Computed values

According to r2SCAN+rVV10, (CNCl)4(C2Cl6) (P-1) has a magnetic moment of 0.00 μ_B/atom.
According to HSEsol, orthorhombic TlAuS₂ (Pmmm, no. 47) has a magnetic moment of 0.00 μ_B/atom.
According to r2SCAN+U, trirutile-type lithium hexafluoromolybdate(IV) (remark: the magnetic order is undecided) has a magnetic moment of 0.22 μ_B/atom.
At the r2SCAN meta-GGA level, tetragonal MnFeS₂ (I-42d, no. 122) shows a magnetic moment of 0.25 μ_B/atom.
At the DFT (PBE) level, EuNiIn2 (Cmcm) shows a magnetic moment of 1.75 μ_B/atom.
At the r2SCAN meta-GGA level, tetragonal LiBaTaO₄ (I-4, no. 82) shows a magnetic moment of 0.00 μ_B/atom.
According to r2SCAN+rVV10, pyrite-type manganese ditelluride (Pa-3, no. 205) has a magnetic moment of 0.00 μ_B/atom.
According to r2SCAN+rVV10, orthorhombic Na₂PtSe₂ (Immm, no. 71) has a magnetic moment of 0.00 μ_B/atom.